Calculated properties

With optB88-vdW, we obtain for the neutral Vac_As defect (site 6 of 7) in Ga3Al4As7 [Cm] (28 atoms per supercell, pure elements as reference) (remark: doubtful: it includes the strain energy of another functional's geometry) a ΔEf of 3.3 eV.